[ωB97M-V without VV10//ωB97X-D3(BJ)] gaseous SeO2Cl, name: chlorodioxoselenium (remark: not checked against measurements): orientationally averaged static electronic polarizability = 8.07 Å3
[ωB97M-V without VV10//ωB97X-D3(BJ)] gaseous BO, name: boron monoxide (remark: not checked against measurements): orientationally averaged static electronic polarizability = 2.55 Å3
[ωB97M-V without VV10//ωB97X-D3(BJ)] gaseous Rh(NH2), name: amidorhodium (remark: not checked against measurements): orientationally averaged static electronic polarizability = 6.98 Å3
[ωB97M-V without VV10//ωB97X-D3(BJ)] gaseous MnI(CO)3, name: tricarbonyliodomanganese (remark: not checked against measurements; a ground state's spin is unsure): orientationally averaged static electronic polarizability = 16.7 Å3
[ωB97M-V without VV10//ωB97X-D3(BJ)] gaseous AlCl2(NH3), name: amminedichloroaluminium (remark: not checked against measurements): orientationally averaged static electronic polarizability = 11.6 Å3
[ωB97M-V without VV10//ωB97X-D3(BJ)] gaseous CoBr2, name: cobalt dibromide (remark: not checked against measurements): orientationally averaged static electronic polarizability = 10.8 Å3
[ωB97M-V without VV10//ωB97X-D3(BJ)] gaseous MoCpF, name: (cyclopentadienyl)fluoromolybdenum (remark: not checked against measurements): orientationally averaged static electronic polarizability = 13.0 Å3
[ωB97M-V without VV10//ωB97X-D3(BJ)] gaseous Mo(allyl)(CO), name: (allyl)(carbonyl)molybdenum (remark: not checked against measurements; a ground state's spin is unsure): orientationally averaged static electronic polarizability = 13.9 Å3
[ωB97M-V without VV10//ωB97X-D3(BJ)] gaseous Co(NO), name: nitrosylcobalt (remark: not checked against measurements; a ground state's spin is unsure; spin-contaminated; lacks the spin-orbit correction): orientationally averaged static electronic polarizability = 10.4 Å3
[ωB97M-V without VV10//ωB97X-D3(BJ)] gaseous N2H, name: diazenyl radical (remark: not checked against measurements): orientationally averaged static electronic polarizability = 2.50 Å3
[ωB97M-V without VV10//ωB97X-D3(BJ)] gaseous InH2(hmds), name: (bis(trimethylsilyl)amido)dihydridoindium (remark: not checked against measurements): orientationally averaged static electronic polarizability = 24.6 Å3
[ωB97M-V without VV10//ωB97X-D3(BJ)] gaseous PtF3, name: platinum trifluoride (remark: not checked against measurements): orientationally averaged static electronic polarizability = 5.65 Å3